When orthorhombic Ga₄P₃As (No. 38) (at a pressure of 6 GPa) is calculated with DFT-PBE, the unit-cell parameter a is 3.845 Å, the cell length b is 7.689 Å, the unit cell dimension c is 10.86 Å, the ρ is 4.620 g cm⁻³, the mean distance to the closest neighbouring atom is 2.341 Å and the shortest As–neighbor distance in the first coordination shell is 2.388 Å. When rhombohedral ScInN₂ (No. 166) (biaxially strained by -0.8% in the (0001) plane) is calculated with HSE03, the calculated lowest direct band-gap energy E_dir is 3.664 eV. We ran MACE-MPA-0 (machine-learned potential) on fluorite IrO₂ and found that its formation energy per atom is -0.6 eV per atom. Experimentally, IrO2 (tetragonal, P42/mnm) has a formation enthalpy of -242 kJ/mol. When Pb2MgS2Se (P-3m1) (+2% biaxial strain in the (0001) plane) is calculated with DFT-PBEsol, the lowest zone-centre optic mode frequency (negative when imaginary) is 49.41 1/cm. We ran DFT-PBEsol on orthorhombic SnGeSi₄ (No. 20) and found that its electron effective mass m* is 0.26 m0. We ran PET-OMat-S (machine-learned potential) on Sc2InY2N5 (R-3m) and found that its formation energy per atom is -1.4 eV per atom. When hcp Co (No. 194) is calculated with DFT-PBE, the magnetic moment is 1.6 μB/atom. In experiments on it, the saturation moment per atom is 1.715 μB (hcp, 0 K). When tetragonal RbPbI₂Br (No. 123) (at a pressure of 2 GPa) is calculated with DFT-PBE, the electron effective mass m* is 0.15 m0. When orthorhombic Fe₅Co₂ (No. 69) is calculated with EAM (force field), the volume per atom is 12 Å³ per atom. We ran PET-MAD-S 1.6 (machine-learned potential) on hexagonal GaN (at a pressure of 1.5 GPa) (remark: doubtful: it includes the strain energy of another functional's geometry) and found that its enthalpy relative to the P63/mmc phase is -465.6 meV per atom. We ran DFT-PBE on hexagonal Ag₂Bi (No. 191) (remark: doubtful) and found that its density of electronic states g(E) within roughly 0.2 eV on either side of the Fermi level is 0.411 states/eV per atom. When InAl5N5As (P3m1) (on the lattice of GaAl5N5As) is calculated with rVV10, the density of electronic states g(E) within roughly 0.4 eV on either side of the Fermi level is 0.142 states/eV per atom. We ran PW91 on Li2CaGeO4 (I-42m) (-0.5% biaxial strain in the (001) plane) and found that its energy relative to the unstrained structure is 0.238 meV per atom and its half-trace of the in-plane stress tensor (compression negative) is -0.685 GPa. We ran DFT-PBEsol on tetragonal Ba₂ZrTiO₆ (No. 99) (-3% biaxial strain in (110), no Poisson relaxation) (remark: without LO-TO splitting) and found that its highest phonon wavenumber at q = 0 (without LO–TO splitting) is 824 1/cm. We ran DFT-r2SCAN on orthorhombic RuPd₂Pt₃Si₃ (No. 38) (same cell size and shape as RuPd₂Ni₃Si₃) and found that its density of electronic states g(E) within roughly 0.2 eV on either side of the Fermi level is 0.398 states/eV per atom. We ran DFT-PBEsol on MoP (P63/mmc) and found that its density of electronic states g(E) within roughly 0.2 eV on either side of the Fermi level is 0.426 states/eV per atom and its avg. Fermi velocity vF is 6.028 10⁵ m/s. We ran DFT-PBE on Sr2ScNbO6 (P4/mmm) (remark: without LO-TO splitting) and found that its highest phonon wavenumber at q = 0 (without LO–TO splitting) is 757 1/cm. When orthorhombic Sr₂PtO₂S₂ (No. 44) is calculated with WC (remark: doubtful), the density of electronic states g(E) within roughly 0.2 eV on either side of the Fermi level is 0.129 states/eV per atom. When cubic perovskite CsPbBr₃ (under uniaxial strain of +3% in the [110] direction) is calculated with GW (G₀W₀@LDA), the calculated lowest direct band-gap energy E_dir is 2.570 eV. When CsCl-type CsH (Pm-3m) (+1.5% shear strain between [110] and [001]) is calculated with revPBE (remark: doubtful), the electron effective mass m* is 0.40 m0. We ran CHGNet 0.3.0 (machine-learned potential) on orthorhombic Mg₃SeTe₂ (No. 44) (+2.25% biaxial strain in (010), no Poisson relaxation) and found that its lowest zone-centre optic mode frequency (negative when imaginary) is 44.00 1/cm. We ran DFT-r2SCAN on trigonal CdS (No. 156) and found that its unit-cell parameter a is 4.162 Å, its unit cell dimension c is 33.95 Å, its ρ is 4.712 g cm⁻³, its mean distance to the closest neighbouring atom is 2.547 Å, its shortest S–neighbor distance in the first coordination shell is 2.546 Å and its longest center-to-vertex distance in the S coordination polyhedron is 2.549 Å. As measured, CdS (greenockite, P63mc) has a density of 4.819 g/cm³. When orthorhombic HfZrSi₂O₈ (No. 21) (same cell size and shape as HfZrTi₂O₈) is calculated with DFT-PBE, the calculated bandgap energy is 3.4 eV. When rhombohedral ScInAl₂O₆ (No. 146) is calculated with DFT-PBEsol, the unit-cell parameter a is 5.127 Å, the unit cell dimension c is 13.58 Å, the ρ is 4.989 g cm⁻³ and the mean distance to the closest neighbouring atom is 1.963 Å. We ran PET-OMAD-S (machine-learned potential) on monoclinic Zr₆C₅ (No. 12) and found that its G_Hill is 127.6 GPa, its isotropic Young's modulus in the Voigt–Reuss–Hill (VRH) scheme is 302.5 GPa, its Poisson's ratio (Hill) is 0.185, its longitudinal wave velocity of the polycrystalline aggregate is 7.101 km s⁻¹, its transverse elastic wave velocity in the polycrystal is 4.412 km s⁻¹ and its Debye temperature from elastic constants is 600.9 K. When tetragonal PtS (No. 131) (+3.6% [110]/[001] shear strain) is calculated with DFT-PBEsol (remark: without LO-TO splitting), the highest phonon wavenumber at q = 0 (without LO–TO splitting) is 474 1/cm. We ran SevenNet-0 (machine-learned potential) on CeZr (R-3m) (+0.5% biaxial strain in the (0001) plane) and found that its volume per atom is 25 Å³ per atom. When a 2D sheet of WPCl is calculated with DFT-PBEsol (remark: doubtful), the electron affinity χ is 5.6 eV. When cubic LiAuCuIn (No. 216) is calculated with PET-OMat-S (machine-learned potential), the G_Hill is 22.55 GPa, the isotropic Young's modulus in the Voigt–Reuss–Hill (VRH) scheme is 61.80 GPa, the single-crystal elastic constant C11 is 86.40 GPa, the single-crystal elastic constant C12 is 76.07 GPa, the single-crystal elastic constant C44 is 52.94 GPa and the Poisson's ratio (Hill) is 0.370. We ran SevenNet-0 (machine-learned potential) on rhombohedral HgZnSeTe (No. 160) and found that its bulk modulus K is 43 GPa. When monoclinic HfZrTi₂O₈ (No. 6) is calculated with r2SCAN+rVV10 (remark: doubtful: it includes the strain energy of another functional's geometry), the formation energy per atom is -3.6 eV per atom. When cubic RbLi₂Sb (No. 225) is calculated with DFT-PBEsol, the electron effective mass m* is 0.42 m0.